HfZr3N4 (R-3m), tungsten at the zirconium position (site 2 of 2), 1 in 12 by SCAN (remark: doubtful: it includes the strain energy of another functional's geometry) -> substitution energy 4.42 eV
GaP (P3m1), germanium at the phosphorus position, 1 in 18 by GGA-PBE (remark: doubtful) -> substitution energy 1.60 eV
NbO (Pm-3m), boron at the oxygen position, 1 in 12 by SevenNet-0 (machine-learned potential) -> substitution energy 6.00 eV
Hf3C2N (C2/m), niobium at the hafnium position (site 1 of 2), 1 in 15 by GGA-PBE (remark: doubtful: it includes the strain energy of another functional's geometry) -> substitution energy 1.06 eV
Mg3ZnO4 (Pm-3m), lithium at the zinc position, 1 in 4 by GGA-PBEsol -> substitution energy -0.18 eV
CoCuAl (F-43m), Pd substituting for Cu, 1 in 8 by GGA-PBEsol -> substitution energy -0.47 eV
In2Ga4P3Sb3 (Pmm2), tin at the indium position, 1 in 4 by r2SCAN meta-GGA -> substitution energy 1.07 eV
Sn3Si5 (P1), aluminum at the silicon position (site 4 of 5), 1 in 20 by PET-OMAD-S (machine-learned potential) -> substitution energy -0.32 eV
HfN (F-43m), O substituting for N, 1 in 16 by MACE-MPA-0 (machine-learned potential) -> substitution energy -2.35 eV
InGaSb2 (P3m1), selenium at the antimony position (site 5 of 6), 1 in 18 by r2SCAN meta-GGA (remark: doubtful: it includes the strain energy of another functional's geometry) -> substitution energy -0.49 eV
Hf2Zr3NbN6 (P2/m), S substituting for N (next to 1 Hf, 1 Nb and 4 Zr), 1 in 12 by GGA-PBE (remark: doubtful: it includes the strain energy of another functional's geometry) -> substitution energy 2.56 eV
HgZn5S3Se3 (P3m1), arsenic at the sulfur position (next to 3 Hg and 1 Zn), 1 in 9 by GGA-PBE -> substitution energy 1.48 eV
Hf2Sn2S7Te (Cm), Zr substituting for Hf, 1 in 4 by r2SCAN+rVV10 (remark: doubtful: it includes the strain energy of another functional's geometry) -> substitution energy 0.04 eV
rocksalt CdO, mercury at the cadmium position, 1 in 16 by GGA-PBEsol -> substitution energy 1.75 eV
MgZn4SSe4 (Cm), arsenic at the selenium position (site 3 of 4), 1 in 12 by PW91 (remark: doubtful: it includes the strain energy of another functional's geometry) -> substitution energy 2.65 eV
YNbO4 (P2/c), lutetium at the yttrium position, 1 in 4 by GGA-PBE (remark: doubtful: it includes the strain energy of another functional's geometry) -> substitution energy -0.08 eV
Ca3PbF8 (Pm-3m), O substituting for F, 1 in 16 by MS2 (remark: doubtful: it includes the strain energy of another functional's geometry) -> substitution energy 3.11 eV
Al4PAs2Sb (Pm), tellurium at the antimony position, 1 in 4 by PET-OMat-S+D3(BJ) (machine-learned potential) -> substitution energy -0.29 eV
Nb2CSn MAX phase (P6_3/mmc), indium at the tin position, 1 in 8 by GGA-PBEsol -> substitution energy 0.09 eV
Ge5HfN8 (I-4), Al substituting for Ge (site 2 of 2), 1 in 10 by GGA-PBE (remark: doubtful: it includes the strain energy of another functional's geometry) -> substitution energy -1.53 eV
hcp Li (P6_3/mmc), substitutional zinc, 1 in 36 by GGA-PBE -> substitution energy -0.43 eV
TiMo2TaS8 (Pmm2), P substituting for S (next to 1 Mo and 2 Ti), 1 in 32 by PET-OMat-S (machine-learned potential) (remark: doubtful: it includes the strain energy of another functional's geometry) -> substitution energy 1.51 eV
PbSn3O4, antimony at the lead position in a sheet, 1 in 4 by GGA-PBEsol -> substitution energy 1.62 eV
HfSiC2 (R3m), bismuth at the hafnium position, under +2.25% of biaxial strain in the (0001) plane (on the ordered crystal's own axes), 1 in 7 by PET-OMat-S (machine-learned potential) -> substitution energy 3.53 eV